r2SCAN run on Ti3SiC4 (P-43m) finished: volume = 12 Å3/atom